{"formula": "bare TiN(100) vs. amorphous SiO2 (4.1 OH nm⁻²)", "case": "initial uptake of tricarbonyl(trimethylenemethane)ruthenium after the inhibitor (dimethylamino)trimethylsilane (100 Pa; a layer with a one-molecule gap in each cell wherever it stays), precursor partial pressure 10 Pa", "xc": "transition-state theory on rev-vdW-DF2//r2SCAN+rVV10 (no better than guessing on published processes)", "remark": "this method missed its lab check on sticking probabilities; first steps on ideal surfaces, not a film's selectivity; one patch of a glass that a learned potential made; the limits are for a further step that takes 1 s or no time; the reference surface relaxed to a lower form; the slab has a lower form; this approach missed its lab check on selectivity; uptake on SiO2 is rough", "lower limit of lg(r_TiN(100)/r_SiO2) at 150 °C": 14.0, "lower limit of lg(r_TiN(100)/r_SiO2) at 250 °C": 8.5, "upper-bound log10 uptake-rate ratio TiN(100)/SiO2 at 150 °C": 18.8, "upper-bound log10 uptake-rate ratio TiN(100)/SiO2 at 250 °C": 16.9}